DFT results

compound; symmetry; theory; result
CaHfPt2; P4/mmm; r²SCAN; resistivity times mean free path along worst axis 12.6 ×10⁻¹⁶ Ω m²
SiTeSe; C2/m; r2SCAN+rVV10; "interband ε2 (0.5 eV) 1.1; interband ε2 (0.75 eV) 0.68; interband ε2 (1 eV) 0.63; interband ε2 (1.25 eV) 1.6; interband ε2 (1.5 eV) 4.0; interband ε2 (2 eV) 2.4"
EuPdF6; R-3; r²SCAN; "electron density of states mass 12 m_e; effective density of conduction states at 300 K 1e+21 per cm³; distance to the next conduction band of its spin 0.31 eV; distance to the conduction bottom of the other spin 0.95 eV; hole mass 6.3 m_e; hole density of states mass 6.3 m_e"
Ba₅Si₈O₂₁; #15; r²SCAN; "gap slope with pressure 69.3 meV/GPa; calculated gap slope with log volume -3.93 eV; calculated least direct gap slope with log volume -3.93 eV; hydrostatic bulk modulus 56.7 GPa"
Rb₂TlInCl₆; #14; r2SCAN+rVV10; "field gradient Vzz (Rb) -1.98 ×10²¹ V/m²; field gradient's asymmetry (Rb) 0.32; quadrupole coupling size (Rb) 6.38 MHz; highest NQR line (Rb) 3.24 MHz; field gradient Vzz (Tl) 3.04 ×10²¹ V/m²; field gradient's asymmetry (Tl) 0.29"
ordered Ba₀.₅Ca₀.₅Fe₂O₄; #162; r2SCAN+U; "field gradient Vzz (Ba) -5.32 ×10²¹ V/m²; field gradient's asymmetry (Ba) 0.00; quadrupole coupling size (Ba) 30.4 MHz; highest NQR line (Ba) 15.2 MHz; field gradient Vzz (Ca) -2.23 ×10²¹ V/m²; field gradient's asymmetry (Ca) 0.00"
LiAgTcF₆; #163; r²SCAN; "field gradient Vzz (Tc) 2.15 ×10²¹ V/m²; field gradient's asymmetry (Tc) 0.00; quadrupole coupling size (Tc) 6.69 MHz; highest NQR line (Tc) 1.12 MHz; field gradient Vzz (F) 10.4 ×10²¹ V/m²; field gradient's asymmetry (F) 0.33"
Mg₃Pt₅; #55; r²SCAN; "reflectance (450 nm) 60 %; reflectance (550 nm) 64 %; reflectance (633 nm) 64 %; reflectance (650 nm) 65 %"
Sc₂ZrNiAu₂Al₃; #38; r²SCAN; "states at the Fermi level per eV per atom of its element (Sc 3d) 0.85; states at the Fermi level per eV per atom of its element (Zr 4d) 1.06; states at the Fermi level per eV per atom of its element (Ni 3d) 0.28; states at the Fermi level per eV per atom of its element (Au 5d) 0.099; states at the Fermi level per eV per atom of its element (Al 3p) 0.39"
Pd₆AuZn₂; #69; r²SCAN; "elastic constant (C11) 217 GPa; elastic constant (C12) 163 GPa; elastic constant (C13) 118 GPa; elastic constant (C22) 192 GPa; elastic constant (C23) 161 GPa; elastic constant (C33) 221 GPa"
Ti₂V₄As₃N₃; #15; r²SCAN; "mean Bader charge (Ti) 1.63 e; mean Bader charge (V) 1.32 e; mean Bader charge (As) -1.06 e; mean Bader charge (N) -1.78 e"
CsTlAs; #12; r2SCAN+rVV10; "field gradient Vzz (Cs) 4.88 ×10²¹ V/m²; field gradient's asymmetry (Cs) 0.09; quadrupole coupling size (Cs) 0.405 MHz; highest NQR line (Cs) 0.087 MHz; field gradient Vzz (Tl) 23.2 ×10²¹ V/m²; field gradient's asymmetry (Tl) 0.43"